Simulation summary

We ran DFT (r2SCAN) on Zn3Sr3BaF14 in No. 157 (remark: doubtful) and found that its m_h* (harmonic average over directions) is 6.884 mₑ. We ran DFT-LDA on scandium(III) selenide in No. 11 and found that its m_h* (harmonic average over directions) is 0.313 mₑ. When Hg4Mg2S2Te3Se in No. 1 is calculated with DFT (r2SCAN) (remark: doubtful), the m_h* (harmonic average over directions) is 0.155 mₑ. When a sheet of HfSSe in C2/c (2 layers) is calculated with DFT-LDA, the m_h* (harmonic average over directions) is 0.197 mₑ. When InHg2CsSe4 in No. 23 is calculated with DFT (r2SCAN) (remark: doubtful), the m_h* (harmonic average over directions) is 1.436 mₑ. When Zn3Cd3S2SeTe3 in Cm is calculated with DFT (r2SCAN), the m_h* (harmonic average over directions) is 0.269 mₑ and the mixing energy relative to Cd6S2SeTe3 and Zn6S2SeTe3 in the Cm structure is 2.734 meV atom⁻¹. When CoSb2O3Br2 in No. 2 is calculated with r2SCAN+rVV10 (remark: not the ground state; doubtful), the m_h* (harmonic average over directions) is 1.998 mₑ. We ran WC on ZnAgPS4 in No. 82 and found that its m_h* (harmonic average over directions) is 0.767 mₑ, its Voigt–Reuss–Hill shear modulus is 14.71 GPa, its VRH-averaged elastic modulus E is 39.06 GPa, its single-crystal elastic constant C11 is 53.54 GPa, its single-crystal elastic constant C12 is 21.46 GPa and its single-crystal elastic constant C13 is 35.06 GPa. When Au3Ba6SbAs2 in No. 71 is calculated with DFT (PBEsol) (remark: doubtful), the m_h* (harmonic average over directions) is 0.456 mₑ. When Sc5RbTe2Se6 in No. 8 is calculated with DFT (r2SCAN), the m_h* (harmonic average over directions) is 0.314 mₑ and the mixing energy relative to RbSc5Te8 and RbSc5Se8 in the C2/m structure is 16.33 meV atom⁻¹. We ran rev-vdW-DF2 on Zn2PbSrO2S2 in No. 156 (remark: doubtful) and found that its m_h* (harmonic average over directions) is 1.408 mₑ. We ran r2SCAN+rVV10 on Cr2CaSrO8 in No. 119 and found that its m_h* (harmonic average over directions) is 4.785 mₑ. When silicon disulfide in No. 137 is calculated with MS2, the m_h* (harmonic average over directions) is 0.951 mₑ. When Cd2GeTe4 in No. 121 is calculated with DFT (PBEsol), the m_h* (harmonic average over directions) is 0.214 mₑ. When In3GaAl2Te6 in Cm is calculated with r2SCAN+D3(BJ), the m_h* (harmonic average over directions) is 0.469 mₑ and the mixing energy relative to Ga2AlTe3 and In2AlTe3 in the C2/m structure is 9.090 meV atom⁻¹. When Sn2SiN4 in Imma is calculated with GLLB-SC, the m_h* (harmonic average over directions) is 1.061 mₑ. We ran DFT (PBEsol) on Bi3SbV4O16 in No. 3 (remark: doubtful: two programs disagree under PBEsol) and found that its m_h* (harmonic average over directions) is 1.204 mₑ. We ran DFT (PBEsol) on Zr2SrBaO6 in No. 121 (remark: doubtful) and found that its m_h* (harmonic average over directions) is 2.833 mₑ. We ran DFT (PBEsol) on Cd3MgSTe3 in No. 160 and found that its m_h* (harmonic average over directions) is 0.190 mₑ, its Voigt–Reuss–Hill shear modulus is 13.58 GPa, its VRH-averaged elastic modulus E is 36.85 GPa, its single-crystal elastic constant C11 is 64.68 GPa and its single-crystal elastic constant C12 is 32.68 GPa. When Ga4Al2PSb2As3 in P1 is calculated with DFT (PBEsol), the m_h* (harmonic average over directions) is 0.161 mₑ and the mixing energy relative to Ga4Al2PAs5 and Ga4Al2PSb5 in the R3 structure is 10.71 meV atom⁻¹. We ran TM on a 2D sheet of HRhS2 in No. 31 (2 monolayers) (remark: doubtful) and found that its m_h* (harmonic average over directions) is 1.282 mₑ. When GaInSSe in No. 10 is calculated with DFT (PBEsol), the m_h* (harmonic average over directions) is 0.512 mₑ, the Voigt–Reuss–Hill shear modulus is 18.18 GPa, the VRH-averaged elastic modulus E is 44.59 GPa, the isotropic Poisson ratio (VRH) is 0.226 and the polycrystalline longitudinal sound velocity is 3.129 km s⁻¹. We ran DFT (PBEsol) on SbAsN2O2 in No. 1 and found that its m_h* (harmonic average over directions) is 2.070 mₑ, its Voigt–Reuss–Hill shear modulus is 14.59 GPa, its VRH-averaged elastic modulus E is 37.25 GPa, its mixing energy relative to SbNO and AsNO in the Cc structure is -9.392 meV atom⁻¹, its isotropic Poisson ratio (VRH) is 0.276 and its polycrystalline longitudinal sound velocity is 3.403 km s⁻¹. We ran rev-vdW-DF2 on ZrHf2S5Te in No. 1 and found that its m_h* (harmonic average over directions) is 0.348 mₑ and its mixing energy relative to Hf3S5Te and Zr3S5Te in the R3 structure is 0.244 meV atom⁻¹.